DFT results

Crystal & Symmetry & Case & Functional & Remark & Result \\
\hline
RuCp2 adsorbed on Si(111), with one Cl on each top Si atom & - & coverage 0.87 per nm², intact & r2SCAN+rVV10 & the gap nearly closes, so it's sensitive to the cell and method & net atoms-in-molecules (Bader) charge on the adsorbate 0.03 e; VL shift upon adsorption -0.11 eV \\
Ti₂CN & I4₁/amd & migration of the H interstitial, without tunneling correction, parallel to [001] (fastest direction), H₂ pressure of 1 bar, dilute-solution approximation, ignoring compound precipitation & r2SCAN + harmonic transition-state theory & not checked against measurements & log₁₀ of the permeability Φ (atoms m⁻¹ s⁻¹) at 100 °C -10.7; log₁₀ of the permeability Φ (atoms m⁻¹ s⁻¹) at 400 °C 2.7; log₁₀ of the permeability Φ (atoms m⁻¹ s⁻¹) at 800 °C 8.9 \\
GeH4 adsorbed on α-cristobalite SiO2(101) with 2.4 OSiMe3 and 2.4 OH per nm² & - & coverage 0.61 per nm², intact & rev-vdW-DF2//r2SCAN+rVV10 & not checked against measurements; one of several forms of this termination & ΔE_ads (negative means binding) -0.24 eV \\
GaN(10-10), with one F on each top Ga and one H on each top N & - & surface Ga atom (bonded to F and 3 N; 1.6 Å below the surface's top heavy atom; one of 6 alike) & r2SCAN ΔSCF on r2SCAN+rVV10 geometries & its lab check passed, but had no case like this & ΔBE(Ga 2p3/2) vs. the substrate peak 0.23 eV; initial-state Ga 2p3/2 chemical shift referenced to the substrate signal -0.34 eV; screening component of the substrate-referenced gallium 2p3/2 binding-energy shift 0.57 eV \\
lithium niobium oxide (LiNbO₃) & R3c & structure type LiNbO₃, tensile axis ∥ [101̄1], other σij = 0 & r²SCAN & past the first instability in r2SCAN & E_strain at tensile strain ε = 9.4% 39.7 meV/atom \\
amorphous In-Ga-Zn oxide (In:Ga:Zn = 2:1:1) & - & O atom (bonded to 2 In and 1 Ga at 1.94 to 2.22 Å), defect-free, quenched sample 6 & LAK on r2SCAN geometries & such values missed their lab check; a learned potential made the glass & ¹⁷O NMR quadrupolar coupling parameter C_Q 2.83 MHz \\
gaseous WSF2⁺ & - & doublet, cation of: difluorosulfidotungsten & ωB97X-D3(BJ) & - & tungsten–sulfur distance 2.050 Å; tungsten–fluorine distance (centre to ligand) 1.804 Å; F–W–F angle 133 °; bond angle ∠(F–W–S) 111 ° \\
wurtzite AlN with Zn on 33.3% of the cation sites and V on 16.7% of the cation sites & - & stress-free, one quasi-random Al24Zn16V8N48 cell, uniform polarization reversal through the layered hexagonal structure & r2SCAN+rVV10 & - & transition-state cell volume normalised by the number of cation sites 20.77 Å3; axial ratio c/a of the saddle-point configuration 1.310; theoretical band gap (at the transition state) 0.42 eV \\
gas-phase reaction CO → C + O & - & - & ωB97M-V//PBE0-D3(BJ) in PySCF & not checked against measurements & heat of reaction, ΔH, at 298 K 1078.3 kJ/mol \\
oxidation of the Si–Ge bond in SiGe (modeled by the cluster Si(GeH₃)(OH)₂-GeH₃) by H₂O₂ combined with NH₃ in aqueous solution & - & 3 additional explicit water molecules, 1 M preassociated etchant, stepwise oxidation & LC-ωPBE-D3(BJ)/SMD//B3LYP-D4 & this method missed its lab check; ωB97M-V's barriers for Ge and SiGe are far above those from measured etch rates & effective activation Gibbs energy at 25 °C (maximum rise above the lowest preceding minimum, reactants included) 62.5 kJ/mol; log10 of the reaction rate per bond in 1/s from the Eyring equation at 25 °C with the preassociated etchant complex at 1 M 1.9 \\
the reaction CH3CH(CH)NC(CH3)O* → CH3CH(C)NC(CH3)O* + H* on Co(0001) & - & - & optB88-vdW//rev-vdW-DF2 & not checked against measurements & energy change of the surface reaction, each species adsorbed on its own -0.09 eV \\
amorphous In-Ga-Zn-O (In:Ga:Zn = 4:2:3) & - & In atom (neighbours O at 2.06, 2.09, 2.09 and 2.13 Å; nearest metal Zn at 3.20 Å; 2.48 Å from the defect) at an O vacancy (charge +2; the missing O was bonded to 1 In, 1 Ga and 1 Zn; nearest metals Zn at 2.1 Å, Ga at 2.4 Å, In at 2.5 Å, In at 3.0 Å and Zn at 3.0 Å) & r²SCAN & not checked against measurements; a learned potential made the glass; without the cell's charged background, about 0.2 eV higher per unit of positive charge; with the core hole its sign may differ & initial-state In 1s core-level shift (CLS) from the mean In binding energy in the defect-free film 0.66 eV; defect-induced initial-state shift in the In 1s binding energy of the same atom 0.44 eV \\
rutile TiO2 & P42/mnm & vacancy of Ti, charge -3, spin 1/2, about C1 symmetry, nucleus: Ti with 6 O at 1.87 to 2.03 Å, 1.99 Å from the atom with the most spin & HSE06 & this charge is never the stable one & ⁴⁷Ti principal hyperfine coupling constant (smallest in magnitude) 3.33 MHz; ⁴⁷Ti hyperfine matrix eigenvalue with the second-largest absolute value 3.75 MHz; principal value of A(⁴⁷Ti) with the largest magnitude 4.08 MHz; a_iso^core(⁴⁷Ti) -1.68 MHz \\
bilayer of a-HfO₂ on top of a-InGaZnO₄ & - & O atom (bonded to 2 Hf at 2.01 to 2.11 Å and 1 Ga at 2.09 Å; 0.4 Å into the amorphous InGaZnO4 from the interface) in a stack & HSE06 ΔSCF & atoms' shifts narrowly missed their lab check; one small model of the interface & ΔEB(O 1s) referenced to the average line position inside the a-InGaZnO₄ layer -0.66 eV \\
Pt(111) with 0.9 F/nm² on the terrace & - & etch step *Pt + *F → PtF(g) (the Pt is an adatom, and takes F from the terrace), 1.07 nm² surface cell & RPBE//r2SCAN+rVV10 & not checked against measurements; another form of the site takes a further ligand with no barrier; its electronic state is in doubt & ΔE_rxn before desorption of the products -1.09 eV \\
MoBr₄ adsorbed on the Si-terminated (112) surface of tetragonal MoSi₂ & - & - & r2SCAN+rVV10//rev-vdW-DF2 & the same calculation in rev-vdW-DF2 missed its lab check & binding energy to the surface (negative if bound) -3.01 eV; formation energy with Mo(s), HBr(g) and H₂(g) as reference states -4.24 eV \\